Computed values

According to DFT-PBEsol, the Ta vacancy at the 1/2⟨111⟩ edge dislocation in Ta (Im-3m) (Burgers vector 1/2⟨111⟩, line along ⟨112⟩, glide plane (110), one defect per 8.0 Å of line) has a lowest-energy site to core center distance of 0.7 Å. At the rev-vdW-DF2 level, the reaction CH3CH(CH2)CH3* → CH3C(CH2)CH3* + H* on Al-terminated θ-CuAl2(001) precovered with 2.7 (Cp) per nm² (cell cross-section 1.83 nm^2) (remark: this method missed its lab check on clean surfaces' barriers; the layer rearranges into a higher form than its reference, and a lower one may exist) shows an ETS − EIS, with the adsorbed reactant as initial state of 1.21 eV and a reverse activation barrier from the separately adsorbed products of 1.28 eV. According to ωB97M-V//r²SCAN+rVV10, the reaction InCH3(g) + H* → InH(CH3)* (insertion in a surface bond) at a surface N atom on hydrogen-covered GaN(000-1) (0.75 ML H coverage, 1.05 nm² surface cell) (remark: not checked against measurements) has an Ea (relative to the adsorbed state) of 1.78 eV, a relative energy of the transition state (zero = separated reactants) of 0.55 eV and a reverse barrier of 1.47 eV. At the DFT-PBEsol level, the band of the Hf-O stretch of O bonded to Hf and Ta (one mode per cell) at the reacting site after the step Ta-O-H* + HfCl4 → Ta-O-HfCl3* + HCl (earlier: TaCl5 binds at O-H and loses Cl as HCl, then H2O replaces the grafted group's Cl with OH, releasing HCl (four times)) on α-cristobalite SiO2(101) with a single-silanol density of 4.9 nm⁻² (supercell cross-section 1.6 nm²) (remark: the product may have lower forms) shows an average length of the bonds undergoing the stretching vibration of 1.991 Å. At the r²SCAN on HSE06 geometries level, the Se_Si–Se_Si center in diamond cubic Si (Fd-3m, No. 227) (charge +1, spin 1/2, about D3d symmetry, nucleus: Si with 4 Si at 2.35 to 2.36 Å, 4.45 Å from the atom with the most spin, mean of 6 alike) (remark: probably depends on the cell's size; sensitive to the k-mesh) shows an atomic spin population (Voronoi partitioning) of 0.002 electrons. According to DD-r²SCAN, the Ga_Al–C_Al center in corundum (Al2O3) (lowest-energy structure taken separately for each charge) (remark: the supercell may bias an open shell's anisotropy; not checked against measurements) has a rate of change of the formation energy with equibiaxial tensile strain in (001), charge +3, Fermi level at the top of the valence band of 119 meV/%, a lowest slope of formation energy vs. tensile strain among defect orientations, uniaxial stress along [100], charge +3, Fermi level at the valence band maximum of 38 meV/% and a strain coefficient of the formation energy (tension positive) for uniaxial loading along [100] with free lateral relaxation, most positive over orientations, charge +3, Fermi level at EV of 50 meV/%. According to r²SCAN with HSE06 band edges, La on Ba's site in rhombohedral BaTiO3 (R3m) (in the growth that favours it most, with chemical potentials relative to the elements of -2.68 eV for La and -1.67 eV for Ba) (remark: not checked against measurements) has a defect formation energy of the +1 charge state for EF at the valence band edge of -3.44 eV and a defect formation energy E^f for a mid-gap Fermi level of -1.46 eV. According to LAK with a full core hole on r²SCAN geometries, an O atom (neighbours Ga at 1.83 Å (which has 4 O), Ga at 1.86 Å (4 O), Zn at 1.99 Å (4 O)) in a-InGaZnO (In:Ga:Zn = 1:3:2) (pristine, quenched model 8, 1 eV broadening, energies calibrated against the measured ZnO peak) (remark: such values missed their lab check; a learned potential made the glass) has an oxygen K-edge XAS onset (0.25 Mb cross-section threshold) of 532.51 eV, an O K-edge XAS centroid (528–548 eV) of 538.83 eV, an O K-edge XAS peak position (1st of 3 peaks) of 534.6 eV, an O K-edge photoabsorption peak location (no. 2 of 3) of 537.3 eV and an O K-edge absorption peak energy (3rd of 3 peaks) of 544.6 eV.